formula & system & theory & remark & ¹⁷O C_Q [MHz] \\
\hline
amorphous Ga-Zn mixed oxide with a molar Ga-to-Zn ratio of 1:1 & O atom (bonded to 2 Ga and 1 Zn; 3.91 Å from the defect) at an O vacancy (charge +2; the missing O was bonded to 2 Ga and 2 Zn; nearest metals Ga at 1.9 Å, Zn at 2.2 Å, Zn at 2.3 Å, Ga at 3.3 Å and Zn at 3.6 Å) & LAK on r2SCAN geometries & such values missed their lab check; a learned potential made the glass; includes a lasting rearrangement of the glass & 5.06 \\